Calculated properties

We ran PET-MAD-S 1.6 (machine-learned potential) on Zn4BeTe5 (#82) and found that its arithmetic mean of the Voigt and Reuss shear moduli is 26.70 GPa, its Hill-averaged Young's modulus is 67.81 GPa, its C11 is 78.50 GPa, its C12 is 30.63 GPa, its C13 is 37.73 GPa and its C33 is 72.29 GPa.

When FrAuCu2S2 (C2/m) is calculated with DFT (PBEsol), the arithmetic mean of the Voigt and Reuss shear moduli is 8.58 GPa, the Hill-averaged Young's modulus is 22.08 GPa, the νH is 0.287, the speed of sound (longitudinal, polycrystalline) is 2.178 km/s and the transverse wave speed cT in a polycrystalline solid is 1.190 km/s.

We ran DFT (PBEsol) on In4BP5 (I-4m2) and found that its arithmetic mean of the Voigt and Reuss shear moduli is 34.65 GPa, its Hill-averaged Young's modulus is 90.27 GPa, its C11 is 124.7 GPa, its C12 is 37.63 GPa and its C13 is 60.15 GPa.

When CoZr2As2 (#194) is calculated with PET-OMat-S (machine-learned potential), the arithmetic mean of the Voigt and Reuss shear moduli is 58.51 GPa, the Hill-averaged Young's modulus is 152.2 GPa, the C11 is 227.0 GPa, the C12 is 110.3 GPa, the C13 is 98.54 GPa and the C33 is 130.5 GPa.

When SnPdSe4 (#12) (relaxed from P-1) is calculated with r2SCAN+rVV10, the arithmetic mean of the Voigt and Reuss shear moduli is 23.65 GPa, the Hill-averaged Young's modulus is 60.25 GPa, the total-energy difference E − E_C2/m is 0.00 meV per atom and the νH is 0.274.

When VWSiGe3 (#5) is calculated with PET-OMat-S (machine-learned potential), the arithmetic mean of the Voigt and Reuss shear moduli is 95.23 GPa, the Hill-averaged Young's modulus is 237.3 GPa, the νH is 0.246, the speed of sound (longitudinal, polycrystalline) is 5.597 km/s, the transverse wave speed cT in a polycrystalline solid is 3.249 km/s and the Debye temperature ΘD from the average sound velocity is 437.7 K.

When Zr7HfC4N (#160) is calculated with MACE-MPA-0 (machine-learned potential), the arithmetic mean of the Voigt and Reuss shear moduli is 92.52 GPa, the Hill-averaged Young's modulus is 231.9 GPa, the C11 is 301.9 GPa, the C12 is 99.00 GPa, the C13 is 81.05 GPa and the C33 is 286.2 GPa.

We ran r2SCAN meta-GGA on NiPtTi2Si2 (#160) and found that its arithmetic mean of the Voigt and Reuss shear moduli is 86.39 GPa, its Hill-averaged Young's modulus is 222.1 GPa, its C11 is 291.7 GPa, its C12 is 117.8 GPa and its C13 is 104.9 GPa.

We ran PET-OMAD-S (machine-learned potential) on AuAgLa4Ge4 (#8) and found that its arithmetic mean of the Voigt and Reuss shear moduli is 27.23 GPa, its Hill-averaged Young's modulus is 71.52 GPa, its νH is 0.313, its speed of sound (longitudinal, polycrystalline) is 3.565 km/s, its transverse wave speed cT in a polycrystalline solid is 1.859 km/s and its Debye temperature ΘD from the average sound velocity is 213.9 K.

We ran PET-OMat-S (machine-learned potential) on AlCoRuW (#47) and found that its arithmetic mean of the Voigt and Reuss shear moduli is 83.60 GPa, its Hill-averaged Young's modulus is 223.6 GPa, its νH is 0.338, its speed of sound (longitudinal, polycrystalline) is 5.515 km/s, its transverse wave speed cT in a polycrystalline solid is 2.731 km/s and its Debye temperature ΘD from the average sound velocity is 381.1 K.

When Ga3AlAsBi3 (#25) (fixed Ga3AlPBi3 cell) is calculated with r2SCAN meta-GGA, the arithmetic mean of the Voigt and Reuss shear moduli is 28.60 GPa, the Hill-averaged Young's modulus is 73.18 GPa, the νH is 0.279, the speed of sound (longitudinal, polycrystalline) is 3.712 km/s, the transverse wave speed cT in a polycrystalline solid is 2.054 km/s and the Debye temperature ΘD from the average sound velocity is 222.5 K.

When RhBaO6I (#149) is calculated with r2SCAN meta-GGA, the arithmetic mean of the Voigt and Reuss shear moduli is 39.59 GPa, the Hill-averaged Young's modulus is 105.1 GPa, the C11 is 196.1 GPa, the C12 is 108.4 GPa, the C13 is 57.71 GPa and the C33 is 121.8 GPa.

When SrLiTeF (P4/nmm) is calculated with DFT (PBEsol), the arithmetic mean of the Voigt and Reuss shear moduli is 25.77 GPa, the Hill-averaged Young's modulus is 64.34 GPa, the C11 is 86.76 GPa, the C12 is 18.29 GPa and the C13 is 30.02 GPa.

When AgCsGeF6 (#149) is calculated with DFT (PBEsol), the arithmetic mean of the Voigt and Reuss shear moduli is 6.43 GPa, the Hill-averaged Young's modulus is 17.75 GPa, the C11 is 44.12 GPa, the C12 is 35.41 GPa and the C13 is 15.69 GPa.

When Mn2TiP2 (#139) is calculated with SevenNet-l3i5 (machine-learned potential) (remark: doubtful: it relaxed to a cell whose proportions differ from the given one's by over 8%), the arithmetic mean of the Voigt and Reuss shear moduli is 20.33 GPa, the Hill-averaged Young's modulus is 59.32 GPa, the C11 is 288.1 GPa, the C12 is 255.2 GPa, the C13 is 173.9 GPa and the C33 is 389.2 GPa.

When AgCo8 (#139) is calculated with EAM (force field), the arithmetic mean of the Voigt and Reuss shear moduli is 53.40 GPa, the Hill-averaged Young's modulus is 144.3 GPa, the C11 is 252.8 GPa, the C12 is 89.48 GPa, the C13 is 144.4 GPa and the C33 is 194.1 GPa.

We ran DFT (PBEsol) on ordered HfGa0.5Al1.5 (#166) and found that its arithmetic mean of the Voigt and Reuss shear moduli is 96.24 GPa, its Hill-averaged Young's modulus is 229.8 GPa, its C11 is 251.5 GPa, its C12 is 60.25 GPa, its C13 is 63.11 GPa and its C33 is 250.6 GPa.

We ran PET-OMAD-S (machine-learned potential) on Zn2Cd3S3Te2 (#119) and found that its arithmetic mean of the Voigt and Reuss shear moduli is 19.31 GPa, its Hill-averaged Young's modulus is 51.85 GPa, its C11 is 90.20 GPa, its C12 is 28.09 GPa, its C13 is 46.17 GPa and its C33 is 71.87 GPa.

We ran PET-OMat-S (machine-learned potential) on GaAgS2 (#115) (fixed AgGaSe2 cell) and found that its arithmetic mean of the Voigt and Reuss shear moduli is 19.13 GPa, its Hill-averaged Young's modulus is 45.99 GPa, its C11 is 59.18 GPa, its C12 is 2.75 GPa, its C13 is 15.08 GPa and its C33 is 47.52 GPa. Experiment gives unstrained GaAgS2 (I-42d) a shear modulus of 19 GPa and a Young's modulus of 52 GPa.

We ran PET-MAD-S 1.6 (machine-learned potential) on PbYBa (#139) and found that its arithmetic mean of the Voigt and Reuss shear moduli is 20.40 GPa, its Hill-averaged Young's modulus is 50.65 GPa, its C11 is 58.80 GPa, its C12 is 26.91 GPa, its C13 is 17.42 GPa and its C33 is 54.14 GPa.

We ran MACE-MPA-0 (machine-learned potential) on Al3CoHf2 (#65) and found that its arithmetic mean of the Voigt and Reuss shear moduli is 62.58 GPa, its Hill-averaged Young's modulus is 160.9 GPa, its νH is 0.286, its speed of sound (longitudinal, polycrystalline) is 5.025 km/s, its transverse wave speed cT in a polycrystalline solid is 2.752 km/s and its Debye temperature ΘD from the average sound velocity is 357.8 K.

When V2HfN2 (#71) (fixed HfTi2N2 cell) is calculated with PET-OMAD-S (machine-learned potential), the arithmetic mean of the Voigt and Reuss shear moduli is 83.72 GPa, the Hill-averaged Young's modulus is 208.4 GPa, the νH is 0.245, the speed of sound (longitudinal, polycrystalline) is 5.393 km/s, the transverse wave speed cT in a polycrystalline solid is 3.136 km/s and the Debye temperature ΘD from the average sound velocity is 452.1 K.

When PbMgKCs (#11) is calculated with r2SCAN meta-GGA, the arithmetic mean of the Voigt and Reuss shear moduli is 6.17 GPa, the Hill-averaged Young's modulus is 15.71 GPa, the νH is 0.273, the speed of sound (longitudinal, polycrystalline) is 2.286 km/s and the transverse wave speed cT in a polycrystalline solid is 1.278 km/s.

We ran PET-MAD-S 1.6 (machine-learned potential) on Nb3C2 (P4/mbm) and found that its arithmetic mean of the Voigt and Reuss shear moduli is 88.56 GPa, its Hill-averaged Young's modulus is 235.3 GPa, its C11 is 343.7 GPa, its C12 is 239.3 GPa, its C13 is 142.3 GPa and its C33 is 338.1 GPa.